DFT results

rev-vdW-DF2//r2SCAN+rVV10 run on clean (0001) facet of Ru, reaction [C2H3N3]* + Ru(tmm)(CO)3 → [C2H3N3]Ru(tmm)(CO)2* + CO (Ru(tmm)(CO)3 = tricarbonyl(trimethylenemethane)ruthenium) at a full inhibitor layer of 1,2,4-triazole (bound by triazole → C2H3N3*; 3.8 per nm²), 1.57 nm² cell (remark: not checked against measurements; the separated products may be too high) finished: reaction energy from the separated reactants to the separated products = 0.93 eV
rev-vdW-DF2//r2SCAN+rVV10 run on pristine monoclinic HfO2(001), etch step HBr(g) → Br (on 2 Hf) + H (on 1 O) (HBr splitting its H-Br bond, starting over Hf and O), 1.06 nm² cell (remark: not checked against measurements; the surface is metastable, as it has a lower form) finished: E(product) − E(separated reactants) = -1.39 eV
RPBE//r2SCAN+rVV10 run on clean Ge(001)-(2×1) surface, reaction SiH3CH3(g) → SiH2CH3* + H* (dissociative adsorption; SiH2CH3 goes to the Ge atom and H to the B atom) at the two atoms of one dimer (bare Ge and bare B), 2.56 nm² cell (remark: not checked against measurements) finished: energy of the product relative to the separated reactants = -1.08 eV
ωB97M-V//r2SCAN+rVV10 run on amorphous SiO2 with 4.1 OH per 100 Å² of surface, reaction PhPO3H2 → C6H6O3P* + H* (by O-H scission, opening one of the surface's Si-O bonds; PhPO3H2 = phenylphosphonic acid), 1.45 nm² cell (remark: not checked against measurements; one patch of a glass that a learned potential made; the slab has a lower form) finished: ΔE, separated reactants → adsorbed products, annealed surface = -1.31 eV
r2SCAN+rVV10//rev-vdW-DF2 run on the reaction NH3* + O* → NH2* + OH* on Co/Si-terminated CoSi(100) (remark: not checked against measurements; the energy of spin polarization is rev-vdW-DF2's; the slab's lower magnetic state isn't used) finished: ΔE of reaction with adsorbates at infinite separation = -0.19 eV
PBE0-D3(BJ) on r2SCAN+rVV10 geometries run on borophosphosilicate glass with three B and two P to 14 Si (modelled as Si28B6P4O75), reaction P-O + H2O → P-OH + H-O of one molecule with one P-O bond, mean over 3 typical bonds (remark: the same calculation in r2SCAN+rVV10 missed its lab check on reaction energies; the glass is a bond-switching model) finished: energy change on reaction, starting from the free gas and the gas-free glass (negative when favoured) = -0.42 eV
r2SCAN+rVV10//rev-vdW-DF2 run on CNH_ads → NH_ads + C_ads step on Si-terminated TiSi2(111) with the C54 structure (remark: not checked against measurements; the surface itself rearranges) finished: ΔE of reaction with adsorbates at infinite separation = -1.14 eV
optB88-vdW//rev-vdW-DF2 run on CHCHCHCHCHO* + O* -> CHCHCHCHCO* + OH* on Co (0001) (remark: not checked against measurements) finished: ΔE of reaction with adsorbates at infinite separation = 0.11 eV